3C-carborundum (F-43m, #216), lithium interstitial, [defect] = 1×10²⁰ cm⁻³, q = +1, ignoring scattering from mobile carriers
functional: r2SCAN + T-matrix and Boltzmann transport
remark: this method missed its lab check on dopants that give free carriers; the defect's scattering is probably a little low; may not be converged in the phonon mesh
κL at 200 K: 683 W/(m·K)
κL at 400 K: 280 W/(m·K)
κL at 600 K: 179 W/(m·K)